BLYP predicts that LaY4As5(110) surface in C2/m (slab thickness = 7.8 Å) has an ionisation energy of 3.42 eV.
SCAN+rVV10 predicts that a neutral Ni-on-Se antisite in a sheet of Ni5SiSe2 (32-atom cell) (remark: doubtful) has a work function of 4.54 eV.
rMS-RPBEl gives BaZn2Sb2(11-20) surface in P-3m1 (slab thickness = 9.1 Å) (remark: doubtful: it includes the strain energy of another functional's geometry) a γ_surf of 0.30 J/m2.
MACE-MPA-0 (machine-learned potential) predicts that Ga substituting for In (GaIn) in Mg2TiRh4In in P4/mmm (1 out of 4) has a ΔE_sub of -0.65 eV.
DFT-PBEsol gives a neutral H interstitial in Rb2KAs in P63/mmc (32-atom cell) a density of states within about 0.4 eV of the Fermi energy of 1.058 states/eV per atom.
DFT-PBEsol predicts that La substituting for Sr in SrTiO3 in R-3c (1 in 8) (remark: doubtful) has a ΔE_sub of -1.15 eV.
DFT-PBEsol predicts that Ti2MoGe6 in C222 has a V/N of 15.2 Å3/atom.
SOGGA11 predicts that Al substituting for Ni (AlNi) in Pd6NiCu in P4/mmm (1 out of 4) has a density of states within about 0.4 eV of the Fermi energy of 1.332 states/eV per atom, a spin polarization ratio near the Fermi energy of -15.60 %, a total spin magnetic moment of the cell of 2.792 μB and a maximum local spin moment of 0.624 μB.
DFT-HSE06 predicts that a neutral Si-on-Mn antisite in Sr2MnSi2O7 in P-421m (48-atom cell) (remark: doubtful: the moment doesn't fit the electron count, so bands are partly filled on this k-mesh) has a calculated maximum gap around the Fermi energy of 2.690 eV, a calculated energy gap between occupied and unoccupied states of 0.000 eV, a total spin magnetic moment of the cell of 14.75 μB and a maximum local spin moment of 4.288 μB.
DFT-PBEsol gives AgCu3Au4Sn4 in C2/m a V/N of 18.3 Å3/atom.
DFT (LDA) predicts that copper germanium sulfide in Imm2 has a density of states within about 0.4 eV of the Fermi energy of 0.128 states/eV per atom.
DFT-r2SCAN predicts that As substituting for Te (AsTe) (next to 4 Ge and 2 Sn) in Sn3Ge3Se4Te2 in Cm (25% As substitution) has a lattice constant a of 18.14 Å, a b-axis lattice constant of 4.111 Å, a lattice constant c of 8.760 Å, an avg. dopant–NN distance (6 neighbors) of 2.890 Å and a relative variation of the volume per atom of -2.738 %.
DFT-HSE06 gives Pd3Au3Ag3In5Sn in R3 a heat of formation of -0.28 eV/atom.
DFT-r2SCAN gives Li5Y3 in Amm2 (remark: doubtful) a density of states within about 0.4 eV of the Fermi energy of 0.999 states/eV per atom, a Voigt–Reuss–Hill shear modulus of 12.72 GPa, an isotropic Young's modulus in the Voigt–Reuss–Hill (VRH) scheme of 32.45 GPa, a highest Gamma-point phonon wavenumber of the calculated cell of 344.1 1/cm, a Poisson's ratio (Hill) of 0.275 and a longitudinal wave speed c_L in a polycrystal of 4.089 km/s.
r2SCAN+SOC gives Si substituting for C (site 2 of 3) in Zr7C3N4 in Cm (1 in 9) a density of states within about 0.4 eV of the Fermi energy of 0.242 states/eV per atom.
PET-OMAD-S (machine-learned potential) predicts that Ti2CAs in R-3m (remark: doubtful: it relaxed to a cell whose proportions differ from the given one's by over 8%; without LO-TO splitting) has a top zone-centre optical mode of 623 1/cm.
PET-OMAD-S (machine-learned potential) predicts that TaRuRhGa in I-4m2 has a bulk modulus of 231 GPa.
PBEsol+DMFT predicts that palladium tetrafluoride in I4_1md has a max. long-lived d moment (PM state) of 0.021 μB and a largest instantaneous d-shell moment m_inst of 1.032 μB.
DFT-r2SCAN gives InGeGaTe3(11-20) surface in P3m1 (slab thickness = 8.4 Å) (remark: doubtful: it includes the strain energy of another functional's geometry) a γ_surf of 0.14 J/m2.
optPBE-vdW predicts that BaCa3Ge2 in Pmc2_1 (remark: doubtful: the gap is so narrow that the bands may be inverted) has a hole effective mass (harmonic mean over directions) of 0.278 m_0.
r2SCAN+D3(BJ)-ATM gives WC-type zirconium monotelluride a density of states within about 0.4 eV of the Fermi energy of 0.215 states/eV per atom.
r2SCAN+rVV10 predicts that NbNiTe5 in P2_1/m has a lattice constant a of 3.689 Å, a b-axis lattice constant of 15.10 Å and a lattice constant c of 6.934 Å.
MACE-MPA-0 (machine-learned potential) gives BaIn6AlGa in P4mm (remark: doubtful: it relaxed to a cell whose proportions differ from the given one's by over 8%) a highest Gamma-point phonon wavenumber of the calculated cell of 232.2 1/cm and a ΔE_mix vs. P4/mmm BaIn6Ga2 and P4/mmm BaIn6Al2 of 0.073 meV/atom.
N12-SX gives Y2SiS in I41/amd a density of states within about 0.4 eV of the Fermi energy of 0.161 states/eV per atom.